First-principles data

Q: What does PET-OMAD-S (machine-learned potential) give for half-Heusler MgAuSn?
A: The longitudinal sound velocity vl (polycrystalline) is 3.634 km s⁻¹, the isotropic aggregate VS is 1.897 km s⁻¹ and the Debye temperature from elastic wave velocities is 225.6 K.

Task: estimate the MACE-MPA-0 (machine-learned potential) result for Ge1 O3 Zr1 (No. 221).
Answer: longitudinal sound velocity vl (polycrystalline) 6.526 km s⁻¹, isotropic aggregate VS 2.845 km s⁻¹ and Debye temperature from elastic wave velocities 393.6 K

Q: What does optB88-vdW give for inverse perovskite Sr₃SnO?
A: The longitudinal sound velocity vl (polycrystalline) is 4.588 km s⁻¹, the isotropic aggregate VS is 2.851 km s⁻¹ and the Debye temperature from elastic wave velocities is 311.1 K.

Q: What does GFN1-xTB (tight binding) give for C8 Si7 Sn1 (No. 6)?
A: The longitudinal sound velocity vl (polycrystalline) is 9.911 km s⁻¹, the isotropic aggregate VS is 5.800 km s⁻¹ and the Debye temperature from elastic wave velocities is 848.1 K.